Calculated properties

| Crystal | Case | Theory | Remark | Bader charge of the Al atom [e] | Total ligand charge by Bader partitioning [e] | Displacement of the Al atom away from the surface [Å] | Bond length from the Al atom to its nearest bonded surface atom [Å] | Number of remaining Al–surface bonds |
|---|---|---|---|---|---|---|---|---|
| AlF3 in the amorphous phase | top Al atom (originally bonded to 5 F) carrying 1 C2H5 (the surface has 1 F fewer), 1.39 nm² cell | r²SCAN+rVV10 | one site of one small amorphous model | 2.55 | -0.72 | 0.08 | 1.82 | 4 |
| fluorinated α-Al2O3(0001), with 10.2 F per nm² | top Al atom (originally bonded to 3 F and 3 O) carrying 2 C2H5 (the surface has 2 F fewer), in a rebuilt form of the surface, 1.37 nm² cell | r²SCAN+rVV10 | a state may be metastable; the starting site has a lower form; the surface has many rebuilt forms, and lower ones may exist | 2.47 | -1.47 | 0.70 | 1.85 | 2 |